Computed values

* Sc3CaLi4 (space group Cmmm, no. 65): PBEsol bulk modulus B 31 GPa